Compound; Symmetry; Case; Theory; Remark; Result
YB₁₂; Fm3̄m, cubic; using the UB₁₂ cell parameters; DFT-r2SCAN; -; "⟨d_NN⟩ 1.788 Å; mean bond length between the Y site and its 24 nearest neighbours 2.765 Å"
Mo₂RuCo₅; Amm2, orthorhombic; -; DFT-PBEsol; -; "reflectance (589 nm) 66.34 %; refractive index at 589 nm 4.593; k at 589 nm 4.827; refractive index at 193 nm 0.951; k at 193 nm 2.205"
TiTaO₄; P2/c, monoclinic; -; DFT-PBEsol; without LO-TO splitting; ω_max(Γ) 729 1/cm
Rb₂GeH₅F; I4mm, tetragonal; -; DFT-HSE06; -; "mass density 3.056 g/cm³; ⟨d_NN⟩ 1.971 Å; a-axis lattice constant 5.780 Å; unit-cell parameter c 8.704 Å; mean bond length between the Ge site and its 6 nearest neighbours 1.716 Å"